Simulation summary

With optB88-vdW, we obtain for HfVAlC [P-3m1, trigonal] (P-3m1 order with 25% unlike pairs) (remark: doubtful: it includes the strain energy of another functional's geometry) a relative energy vs. the P-3m1 ordering with 0% heteroatomic pairs of 9.025 meV per atom.
With MACE-MPA-0 (machine-learned potential), we obtain for TiTaAlC [P-3m1, trigonal] (P-3m1 order with 17% unlike pairs) a relative energy vs. the P-3m1 ordering with 0% heteroatomic pairs of -4.399 meV per atom.